Simulation summary

## single gas-phase pair of neutral Ar and Re atoms, most stable electronic state found, plus sign indicates excess positive charge on the Re side
scalar-relativistic r²SCAN results
μ(R = 1.3 Å): 0.41 D
μ(R = 1.4 Å): 0.14 D
μ(R = 1.5 Å): -0.20 D
μ(R = 1.6 Å): -0.56 D
μ(R = 1.8 Å): -1.22 D
μ(R = 2 Å): -3.61 D

## gaseous Sb(tBu)Cl2
PBE0-D3(BJ) results
molecular dipole: 3.31 D
HOMO eigenvalue: -7.13 eV
calculated ΔE_HOMO-LUMO: 5.65 eV
E_ZPE: 324.0 kJ/mol
entropy at 298 K and standard pressure: 425 J/(mol K)
harmonic frequency of the strongest IR band: 3023 1/cm

## gaseous WF2
PBE0-D3(BJ) results
remark: spin-orbit coupling is treated only roughly; a ground state's spin is unsure
molecular dipole: 0.00 D
HOMO eigenvalue: -6.04 eV
calculated ΔE_HOMO-LUMO: 2.95 eV
E_ZPE: 9.6 kJ/mol
entropy at 298 K and standard pressure: 271 J/(mol K)
harmonic frequency of the strongest IR band: 729 1/cm

## single gas-phase pair of neutral Zn and Se atoms, most stable electronic state found, plus sign indicates excess positive charge on the Se side
scalar-relativistic r²SCAN results
μ(R = 0.6 Å): 0.82 D
μ(R = 0.7 Å): 0.45 D
μ(R = 0.8 Å): 1.13 D
μ(R = 0.9 Å): 0.42 D
μ(R = 1 Å): -0.27 D
μ(R = 1.1 Å): -0.90 D